Computed values

PBEsol gives LuCoBN (space group P4/nmm) a volume of 10.5 Å³/atom.